HSE run on ordered Cd0.375Hg0.25Zn0.375S in P3m1, at p = 4.5 GPa finished: a-axis length = 3.942 Å, c lattice constant = 26.23 Å, mass per unit volume = 5.604 g cm⁻³, mean NN distance = 2.397 Å, minimum first-shell coordination distance d_min of Zn = 2.298 Å, longest Zn bond length in the first coordination shell = 2.377 Å
HSE run on BaNi2Sn2O7 in I4/mmm (remark: not the ground state) finished: a-axis length = 4.144 Å, c lattice constant = 16.99 Å, mass per unit volume = 6.874 g cm⁻³, mean NN distance = 2.124 Å
r²SCAN run on Hf2SnSb3 in P-4m2 finished: a-axis length = 4.057 Å, c lattice constant = 8.683 Å, mass per unit volume = 9.770 g cm⁻³, mean NN distance = 2.970 Å, average distance from Sb to its 5 nearest neighbors = 2.998 Å
GGA-PBEsol run on discandium carbide in Pnnm finished: a-axis length = 5.424 Å, unit cell dimension b = 5.487 Å, c lattice constant = 3.321 Å, mass per unit volume = 3.425 g cm⁻³, mean NN distance = 2.280 Å
r²SCAN run on ScHf2N3 in P-3m1 finished: a-axis length = 3.192 Å, c lattice constant = 7.822 Å, mass per unit volume = 10.68 g cm⁻³, mean NN distance = 2.249 Å
r²SCAN run on YAlF6 in Fm-3m finished: a-axis length = 7.950 Å, mass per unit volume = 3.039 g cm⁻³, mean NN distance = 1.850 Å, minimum first-shell coordination distance d_min of Al = 1.805 Å, longest Al bond length in the first coordination shell = 1.805 Å
r²SCAN run on ordered Cd0.2Zn0.8Se0.8Te0.2 in R3m, +1.6% equibiaxial strain in (11-20) finished: a-axis length = 4.151 Å, c lattice constant = 51.94 Å, mass per unit volume = 5.328 g cm⁻³, mean NN distance = 2.517 Å, minimum first-shell coordination distance d_min of Te = 2.658 Å, longest Te bond length in the first coordination shell = 2.755 Å
r²SCAN run on AlB3P4 in R3m finished: a-axis length = 3.352 Å, c lattice constant = 33.77 Å, mass per unit volume = 2.779 g cm⁻³, mean NN distance = 2.009 Å